DFT (r2SCAN) gives Ni<sub>6</sub>PdGe<sub>4</sub> in P3m1 a D(E) averaged from about 0.4 eV below to about 0.4 eV above E<sub>F</sub> of 0.544 states/eV per atom.